DFT results

With HISS, we obtain for AsTaO₄ (space group I4₁/a) a lowest Γ-point phonon frequency excluding acoustic modes (imaginary reported as negative) of -222.1 cm^-1.

Calculations on AgLaCaSeTe₂ (space group Cmcm) with DFT (r2SCAN) yield a lowest Γ-point phonon frequency excluding acoustic modes (imaginary reported as negative) of 40.67 cm^-1.

With rVV10, we obtain for ZnSb₂Se (space group R3m) (using the ZnSb₂Te cell parameters) a lowest Γ-point phonon frequency excluding acoustic modes (imaginary reported as negative) of 30.74 cm^-1.

With PET-OMAD-S (machine-learned potential), we obtain for ReB₂ (space group R3̄m) (+1.6% biaxial strain parallel to (101̄0), zero out-of-plane strain) a lowest Γ-point phonon frequency excluding acoustic modes (imaginary reported as negative) of 84.31 cm^-1.

Calculations on LaPbSbO6 (space group P312) with BLYP yield a lowest Γ-point phonon frequency excluding acoustic modes (imaginary reported as negative) of 89.20 cm^-1, a one-third of the trace of the high-frequency dielectric tensor of 4.619, a mean long-wavelength refractive index of 2.149 and an extraordinary minus ordinary refractive index of -0.205.

Calculations on Ga₅N₂P₂As (space group R3m) with DFT (PBEsol) yield a lowest Γ-point phonon frequency excluding acoustic modes (imaginary reported as negative) of 49.39 cm^-1.

With DFT (PBEsol), we obtain for Ba₅SSe₄ (space group Immm) (+2.4% uniaxial deformation along [010]) a lowest Γ-point phonon frequency excluding acoustic modes (imaginary reported as negative) of 47.29 cm^-1, a one-third of the trace of the high-frequency dielectric tensor of 5.345 and a mean long-wavelength refractive index of 2.312.

Calculations on Nb₂ScLaO₈ (space group I4̄) with SevenNet-0+D3(BJ) (machine-learned potential) yield a lowest Γ-point phonon frequency excluding acoustic modes (imaginary reported as negative) of 88.64 cm^-1.

Calculations on Al₄GaInP₂As₄ (space group Cm) (using the InGaAl₄P₂Sb₄ cell parameters) with PET-OMat-S (machine-learned potential) yield a lowest Γ-point phonon frequency excluding acoustic modes (imaginary reported as negative) of 71.44 cm^-1.

With PET-OMAD-S (machine-learned potential), we obtain for Al₂Ga₅P₃Sb₄ (space group R3m) (+3% biaxial strain parallel to (0001), zero out-of-plane strain) a lowest Γ-point phonon frequency excluding acoustic modes (imaginary reported as negative) of 28.73 cm^-1.

With DFT (r2SCAN), we obtain for SnTl₂STe₂ (space group P3m1) a lowest Γ-point phonon frequency excluding acoustic modes (imaginary reported as negative) of 30.69 cm^-1.

With MACE-MPA-0+D3(BJ) (machine-learned potential), we obtain for InSiTe₃ (space group P3̄1m) (+1.6% (0001) biaxial strain) a lowest Γ-point phonon frequency excluding acoustic modes (imaginary reported as negative) of 32.14 cm^-1.

With hybrid DFT (HSE06), we obtain for Bi₃Sr₂ (space group Immm) a lowest Γ-point phonon frequency excluding acoustic modes (imaginary reported as negative) of 42.14 cm^-1.

With optB86b-vdW, we obtain for AgLaMg₂ (space group F4̄3m) a lowest Γ-point phonon frequency excluding acoustic modes (imaginary reported as negative) of 90.84 cm^-1.

Calculations on AlGa₃N₂P₂ (space group Cm) with DFT (r2SCAN) yield a lowest Γ-point phonon frequency excluding acoustic modes (imaginary reported as negative) of 87.92 cm^-1.

Calculations on Bi₂NbTa (space group Pmm2) (+2% (010) biaxial strain) with PET-MAD-S 1.6 (machine-learned potential) yield a lowest Γ-point phonon frequency excluding acoustic modes (imaginary reported as negative) of 38.29 cm^-1.